Simulation summary

crystal & case & theory & remark & ⁷¹Ga quadrupolar coupling constant C_Q [MHz] \\
\hline
InGaZnO$_4$ (amorphous, quench rate = 270 K/ps) & Ga atom (bonded to 4 O; 3.65 Å from the defect) at interstitial H (charge +1; as a hydroxyl; nearest metals Ga at 2.4 Å, Zn at 2.5 Å, Zn at 2.6 Å, In at 2.9 Å and Zn at 2.9 Å) & LAK on r2SCAN geometries & such values missed their lab check; a learned potential made the glass; includes a lasting rearrangement of the glass & 22.3 \\